DFT results

Sn/Mo(100) (single adatom) by GGA-PBEsol → nearest-neighbor Mo distance at the saddle point of the minimum-barrier hop 2.64 Å, perpendicular height at the transition state for the most favourable hop, referenced to the clean surface's highest atom 1.41 Å, Bader charge at the saddle point for the most favorable hop -0.16 e, absolute value of the Hirshfeld-projected spin moment on the adatom, easiest-hop TS 0.00 Bohr magnetons